[LDA] CoNiCu(100) slab in P4/nmm, 4.9 Å thick (remark: doubtful: it includes the strain energy of another functional's geometry): surface formation energy = 3.2 J/m²
[EAM (force field)] Pd8Cu(110) slab in I4/mmm, 17.3 Å thick: surface formation energy = 1.7 J/m²
[HSE06] ScTiSnN(11-20) slab in P63mc, 7.9 Å thick (remark: doubtful: it includes the strain energy of another functional's geometry): surface formation energy = 1.5 J/m²
[HSE06] Ca2NiCu in R3m, (11-20) surface, 4.0 Å film (remark: doubtful: it includes the strain energy of another functional's geometry): surface formation energy = 0.8 J/m²
[HISS] ScInAlN3(010) slab in C2/c, 4.7 Å thick (remark: doubtful: it includes the strain energy of another functional's geometry): surface formation energy = 2.9 J/m²
[r2SCAN+SOC] PdPtGe(100) slab in I-4m2, 9.9 Å thick (remark: doubtful: it includes the strain energy of another functional's geometry): surface formation energy = 1.3 J/m²
[HSE06] Sn3As2S6 in P-3, (10-11) surface, 13.2 Å film: surface formation energy = 0.0 J/m²
[HISS] Sc3NiZn2(010) slab in Cmmm, 13.7 Å thick (remark: doubtful: it includes the strain energy of another functional's geometry): surface formation energy = 1.5 J/m²
[AM05] TiAl in Pmma, (010) surface, 9.7 Å film (remark: doubtful: it includes the strain energy of another functional's geometry): surface formation energy = 1.8 J/m²
[MACE-MPA-0 (machine-learned potential)] LaIrSbO6(11-20) slab in P312, 10.6 Å thick: surface formation energy = 1.2 J/m²
[EAM (force field)] Co2Pt3Cu in P4/mmm, (110) surface, 7.6 Å film: surface formation energy = 2.5 J/m²
[HSE06] V3Ru4Ni(100) slab in I4/mmm, 10.5 Å thick (remark: doubtful: it includes the strain energy of another functional's geometry): surface formation energy = 2.9 J/m²